Compound & Space group & Theory & Mean distance between the lanthanum site and the 3 closest atoms [Å] \\
\hline
monoclinic BaLaBS$_4$ & C2/m, monoclinic & HSE06 & 2.885 \\
LaLuH2O2S2 & Pm & HSE06 & 2.491 \\